Simulation summary

PBEsol predicts that ordered Cd0.5Hg0.5S0.5Se0.5 (space group Ima2, no. 46) ((001)-plane biaxial strain: +3%, cell clamped out of plane) has a strain-induced change in total energy of 16.05 meV/atom and a mean in-plane normal stress in the tension-positive convention of 3.049 GPa.